Calculated properties

fcc Ca in Fm-3m, no. 225, at p = 8 GPa; r2SCAN (remark: doubtful); density of states within about 0.2 eV of the Fermi energy 0.848 states/eV per atom
Nb3MoO6 in R3, no. 146; PBEsol; density of states within about 0.2 eV of the Fermi energy 0.657 states/eV per atom
Ba2BiSbO6 in P4/mmm, +2.4% shear strain between [001] and [110]; PBEsol; density of states within about 0.2 eV of the Fermi energy 0.149 states/eV per atom; strain energy 1.442 meV atom⁻¹; shear stress τ 1.214 GPa
CrMoO6, 2D sheet; PBE; density of states within about 0.2 eV of the Fermi energy 0.148 states/eV per atom
RuPtPdNi in Pmmm, no. 47, under +3% shear between [001] and [010]; PBE; density of states within about 0.2 eV of the Fermi energy 1.503 states/eV per atom
Ag3Sb in Pmm2, no. 25, (001) biaxial strain, ε_∥ = +1.5%, ε_⊥ = 0; PBEsol; density of states within about 0.2 eV of the Fermi energy 0.289 states/eV per atom; average Fermi velocity 9.468 10⁵ m/s; strain energy 5.206 meV atom⁻¹; ⟨σ_∥⟩ (tension positive) 2.856 GPa
MgSnH3 in Cmcm, no. 63, at p = 8 GPa; PBE; density of states within about 0.2 eV of the Fermi energy 0.161 states/eV per atom
CsCl-type ScRu; PBE; density of states within about 0.2 eV of the Fermi energy 0.937 states/eV per atom; average Fermi velocity 5.145 10⁵ m/s
alpha-MoB2 in P6/mmm; SCAN; density of states within about 0.2 eV of the Fermi energy 0.472 states/eV per atom; average Fermi velocity 6.787 10⁵ m/s
cubic SrMnO3; PBEsol (remark: not the ground state; doubtful); density of states within about 0.2 eV of the Fermi energy 0.282 states/eV per atom; spin polarisation near the Fermi level 97.44 %
MoAs in P63/mmc, no. 194, using the CrAs cell parameters; rSCAN; density of states within about 0.2 eV of the Fermi energy 1.100 states/eV per atom; average Fermi velocity 3.295 10⁵ m/s
NbRu2Mo in P4mm; PBE; density of states within about 0.2 eV of the Fermi energy 1.165 states/eV per atom; average Fermi velocity 2.775 10⁵ m/s